aqueous [MoO3(C6H4NO2)(H2O)]⁻, distorted octahedral, singlet, ligand bound by 1 carboxyl O and 1 ring N; ligand, in any protonation state: picolinate
functional: ωB97M-V/SMD//B3LYP-D4 with no outer waters
Mo–O(carboxyl) Wiberg bond index: 0.32
Mo–ligand Wiberg bond order (ring N donor): 0.24
minimum Wiberg index of the Mo=O bonds: 1.49
largest Wiberg index of the Mo–oxido bonds: 1.55
Mo–O(H2O) WBI: 0.14